First-principles data

Q: What does optB86b-vdW give for Hf₃TaSiGe (Ama2, #40) (remark: doubtful: it includes the strain energy of another functional's geometry)?
A: The heat of formation is -0.65 eV per atom.

Q: What does r2SCAN give for VCo3Ge3Si (R3) (remark: doubtful: it includes the strain energy of another functional's geometry)?
A: The heat of formation is -0.08 eV per atom.

Q: What does r2SCAN give for AlB2N2Sb (Imm2)?
A: The heat of formation is -0.43 eV per atom.

Task: estimate the AM05 result for Au₂Si (Fm-3m, #225).
Answer: heat of formation -0.05 eV per atom